First-principles data

the WCoP(0 0 1) surface in Pnma, No. 62 (13.4 Å slab) was studied in r2SCAN meta-GGA (remark: doubtful: it includes the strain energy of another functional's geometry), where its surface energy equals 2.56 J/m2.
the NiZrSi2(1 0 0) surface in Pmn21, No. 31 (5.8 Å slab) was studied in DFT (PBEsol), where its work function equals 4.19 eV.
GaAl4As3Sb2 in R3m was studied in rSCAN (remark: doubtful: it includes the strain energy of another functional's geometry), where its energy of formation equals -0.41 eV/atom.
Sb substituting for Se (Sb_Se) in Cd3Se2Te in Cmc21, No. 36 (1 out of 12) was studied in r2SCAN meta-GGA, where its calculated widest gap near the Fermi level equals 0.650 eV and its calculated gap between filled and empty levels equals 0.000 eV.
A sheet of 4H-NbSe2 in P-6m2 (4 layers) was studied in PBE+D3(BJ), where its density of states within about 0.2 eV of the Fermi level equals 0.866 states/eV per atom.
Within MACE-MPA-0+D3(BJ) (machine-learned potential), Ga2AgNaBr8 in Amm2, No. 38 is found to have a highest zone-centre vibration of the computed cell of 266.5 cm⁻¹.
Mg2Cd4SeTe5 in Cm was studied in DFT (PBEsol), where its volume equals 32.8 Å³/atom.
The (11-20) surface of Mg2PCl in P3m1 (7.9 Å film) was studied in DFT (PBE), where its surface energy equals 0.55 J/m2.
rutile germanium dioxide in P42/mnm, No. 136 was studied in DFT (PBEsol), where its lattice constant a equals 4.430 Å, its lattice constant c equals 2.886 Å, its density equals 6.135 g/cm³, its mean distance to the nearest neighbour equals 1.885 Å and its shortest distance between two atoms equals 1.885 Å. When it is measured, a = 4.395, c = 2.859 Å (rutile) and the density is 6.24 g/cm³ (tetragonal).
The (110) surface of InN in F-43m (5.4 Å film) was studied in r2SCAN meta-GGA, where its electron affinity equals 4.52 eV. Measurements on InN (P63mc) find an electron affinity of 5.8 eV.
Within DFT (PBE), a neutral Zn vacancy (site 1 of 2) in CdHgZnS3 in P3m1 (36-atom cell) (remark: doubtful: the moment doesn't fit the electron count, so bands are partly filled on this k-mesh) is found to have a net spin moment of the cell of 1.546 μB and a largest spin moment on one atom of 0.187 μB.
TiSc3N4 in Pm-3m, No. 221 was studied in DFT (PBE), where its energy of formation equals -1.86 eV/atom.
Within PBE0, ZnTe in I-4m2 (under -1% of biaxial strain in the (001) plane) is found to have a calculated widest gap near the Fermi level of 2.820 eV and a calculated gap between filled and empty levels of 2.820 eV. In experiments on unstrained ZnTe (F-43m), the band gap is 2.26 eV (bulk).
Within DFT-LDA, In substituting for Sn (In_Sn) (site 2 of 2) in Sn2PbC3 in P3m1, No. 156 (1 out of 8) (remark: doubtful) is found to have a net spin moment of the cell of 0.221 μB and a largest spin moment on one atom of 0.017 μB.
A neutral Ge-on-Pb antisite in PbSi2Ge3 in P3m1 (24-atom cell) was studied in AM05, where its density of states within about 0.4 eV of the Fermi level equals 0.144 states/eV per atom.
Within DFT (PBE), Mo2WNb in Cmm2, No. 35 is found to have a density of states within about 0.2 eV of the Fermi level of 0.484 states/eV per atom, a mean Fermi velocity of 6.854 10⁵ m/s, a shear modulus (Hill average) of 109.6 GPa, a Young's modulus (Hill average) of 286.4 GPa, a Poisson's ratio (Hill average) of 0.306 and a longitudinal speed of sound in a polycrystal of 5.750 km/s.
Within MACE-MPA-0 (machine-learned potential), Sn substituting for In (Sn_In) (next to 1 As and 3 Sb) in GaAlIn2Sb3As in P1, No. 1 (1 out of 8) is found to have a substitution energy of 0.47 eV.
Within DFT (PBE), a (001) film of TiSi2 (about 8 Å thick, with Zr for the outermost Ti) is found to have a work function of 3.50 eV.
Within GFN1-xTB (tight binding), MoTiSSe3 in P3m1, No. 156 (remark: doubtful: it relaxed to a cell whose proportions differ from the given one's by over 8%) is found to have a density of states within about 0.4 eV of the Fermi level of 0.483 states/eV per atom.
A freestanding sheet of α-lead(II) oxide in P4/nmm, No. 129 (number of layers: 3) was studied in HSE06@PBE, where its electron affinity equals 2.40 eV.
Within DFT (PBEsol), the (11-20) surface of LiAlS2 in R3m (11.3 Å film) is found to have a mean distance to the nearest neighbour of 2.228 Å, a distance between the film's outermost nuclei of 10.48 Å and a shortest distance between two atoms of 2.110 Å.
Within HSE06@PBE, the ordered AlP0.5As0.5(1 1 0) surface in Pmn21, No. 31 (3.4 Å slab) is found to have an electron affinity of 2.75 eV.
Within DFT (PBEsol), P substituting for Te in Cd2SeTe in P-4m2 (under -2.4% of biaxial strain in the (001) plane, 1 in 8) (remark: doubtful) is found to have a substitution energy of 1.30 eV.
Ce substituting for La (Ce_La) in lanthanum zirconate in Fd-3m, No. 227 (1 out of 8) was studied in DFT (PBEsol), where its lattice constant a equals 10.73 Å, its mean distance from the doped site to its 8 nearest neighbours equals 2.517 Å and its change in volume per atom equals -0.293 %.